r²SCAN run on cubic ordered BaMg0.25Cd0.75 in Im-3m, cubic finished: volume = 38.8 Å³/atom